{"formula": "W(110) (clean surface)", "case": "pinacolborane adsorbed, 1.13 nm² periodic slab model", "xc": "r²SCAN+rVV10", "dipole moment change per cell upon adsorption (positive end outward = positive) [e Å]": 0.74, "work-function shift on adsorption [eV]": -1.19, "ZPVE contribution to the adsorption energy [eV]": -0.08, "harmonic entropy change of adsorption, ΔS_ads(250 °C, 1 bar) [J/(mol K)]": -184}